KMnF$_3$ (I4/mcm), element: K by r2SCAN+U => E$_{hull}$ after complete K extraction -113 meV per atom